Simulation summary

AlN(0001) with 3/4 ML of F (1 ML = one per top-layer Al atom), Hf atom (bonded to 4 N, and to 2 F of the surface) of intact adsorbed Hf(NMe2)4, coverage 1.00 per nm² / r²SCAN ΔSCF on r²SCAN+rVV10 geometries (remark: its lab check passed, but had no case like this; the slab has an unscreened polarization field; partly dissociated, with a bond stretched by over 18%; the slab's own field lowers the top's lines by roughly 0.55 eV against the substrate's; its calibration, in a metal, may not carry over; a bond of the surface opens; less sure for a transition metal in a compound) / BE(Hf 4f7/2) relative to E_vac of the surface prior to adsorption (single-line experimental calibration): 22.21 eV